{"compound": "4H-stannic sulfide", "method": "PBE+D3(BJ)", "density [g cm⁻³]": 4.472, "mean NN distance [Å]": 2.583, "cell length a [Å]": 3.668, "c lattice constant [Å]": 11.65, "shortest Sn–X distance (X any atom) [Å]": 2.582, "experimental value": "a = 3.65, c = 11.8 Å (berndtite-4H); SnS2 (berndtite, P-3m1): density 4.5 g/cm³ (synthetic)"}
{"compound": "CoNiRu", "space_group": "P3m1", "method": "GGA-PBEsol", "remark": "doubtful", "density [g cm⁻³]": 10.45, "mean NN distance [Å]": 2.488, "cell length a [Å]": 2.558, "c lattice constant [Å]": 6.132, "mean Ni-site bond distance (CN = 12) [Å]": 2.539}
{"compound": "D019 Ti3In", "space_group": "P63/mmc", "method": "r²SCAN", "density [g cm⁻³]": 5.959, "mean NN distance [Å]": 2.929, "cell length a [Å]": 5.903, "c lattice constant [Å]": 4.773, "mean In-site bond distance (CN = 12) [Å]": 2.945, "experimental value": "a = 5.92 Å (D0_19 (Ni3Sn type), 298 K, X-ray diffraction)"}
{"compound": "TaZr2NbSi4", "space_group": "Pmmm", "method": "GGA-PBEsol", "density [g cm⁻³]": 7.177, "mean NN distance [Å]": 2.653, "cell length a [Å]": 3.707, "lattice constant b [Å]": 4.671, "c lattice constant [Å]": 7.598, "mean Ta-site bond distance (CN = 12) [Å]": 2.880}
{"compound": "MgCdTe2", "space_group": "P3m1", "method": "DFT-LDA", "density [g cm⁻³]": 4.957, "mean NN distance [Å]": 2.768, "cell length a [Å]": 4.528, "c lattice constant [Å]": 7.394, "mean Te-site bond distance (CN = 4) [Å]": 2.773}
{"compound": "CuAu-type GaInAs2", "method": "GGA-PBEsol", "density [g cm⁻³]": 5.468, "mean NN distance [Å]": 2.513, "cell length a [Å]": 4.146, "c lattice constant [Å]": 5.909, "mean As-site bond distance (CN = 4) [Å]": 2.547}
{"compound": "tetragonal lead(II) titanate", "space_group": "P4mm", "method": "rev-vdW-DF2", "density [g cm⁻³]": 7.852, "mean NN distance [Å]": 2.012, "cell length a [Å]": 3.900, "c lattice constant [Å]": 4.215, "first-shell ⟨d⟩ at the Ti site [Å]": 1.784, "experimental value": "density 7.9 g/cm³ (single crystal), a = 3.902, c = 4.156 Å (tetragonal perovskite, single crystal, 298 K, neutron diffraction)"}
{"compound": "GaIn2NAs2", "space_group": "Cm", "method": "GGA-PBEsol", "density [g cm⁻³]": 5.973, "mean NN distance [Å]": 2.204, "cell length a [Å]": 12.97, "lattice constant b [Å]": 3.940, "c lattice constant [Å]": 5.535, "∠(a, c) of the conventional cell [°]": 114.4}
{"compound": "VMgPI", "space_group": "P4/mmm", "method": "GGA-PBE", "density [g cm⁻³]": 4.508, "mean NN distance [Å]": 2.756, "cell length a [Å]": 3.947, "c lattice constant [Å]": 5.512, "mean I-site bond distance (CN = 6) [Å]": 2.779}
{"compound": "YSc2Al2N5", "space_group": "R3m", "system": "R3m order with 30% unlike pairs", "method": "GGA-PBEsol", "density [g cm⁻³]": 4.723, "mean NN distance [Å]": 2.175, "cell length a [Å]": 3.119, "c lattice constant [Å]": 75.85}
{"compound": "face-centered cubic elemental erbium", "method": "GGA-PBEsol", "remark": "not the ground state", "density [g cm⁻³]": 9.142, "mean NN distance [Å]": 3.502, "cell length a [Å]": 4.953, "mean Er-site bond distance (CN = 12) [Å]": 3.502, "experimental value": "Er (hexagonal, P63/mmc): density 9.04 g/cm³ (293 K)"}
{"compound": "Ba3Zr2O7", "space_group": "I4/mmm", "method": "GGA-PBEsol", "density [g cm⁻³]": 6.199, "mean NN distance [Å]": 2.248, "cell length a [Å]": 4.181, "c lattice constant [Å]": 21.65, "first-shell ⟨d⟩ at the O site [Å]": 2.094}
{"compound": "A15 V3Sb", "space_group": "Pm-3n", "method": "GGA-PBE", "density [g cm⁻³]": 7.601, "mean NN distance [Å]": 2.539, "cell length a [Å]": 4.932, "mean Sb-site bond distance (CN = 12) [Å]": 2.757, "experimental value": "a = 4.932 Å (A15)"}
{"compound": "elemental rhodium", "method": "GGA-PBE", "density [g cm⁻³]": 12.16, "mean NN distance [Å]": 2.708, "cell length a [Å]": 3.830, "mean Rh-site bond distance (CN = 12) [Å]": 2.708, "experimental value": "density 12.41 g/cm³ (at STP), a = 3.804 Å (fcc)"}
{"compound": "Pb4Au", "space_group": "Ccce", "system": "orthorhombic Aea2 starting geometry", "method": "GGA-PBEsol", "density [g cm⁻³]": 12.07, "mean NN distance [Å]": 2.936, "cell length a [Å]": 6.901, "lattice constant b [Å]": 12.08, "c lattice constant [Å]": 6.775, "shortest Au–X distance (X any atom) [Å]": 2.936}
{"compound": "Zr4S7Se", "space_group": "P3m1", "method": "PBE+D3(BJ)", "density [g cm⁻³]": 4.183, "mean NN distance [Å]": 2.567, "cell length a [Å]": 3.647, "c lattice constant [Å]": 23.03, "mean Zr-site bond distance (CN = 6) [Å]": 2.573}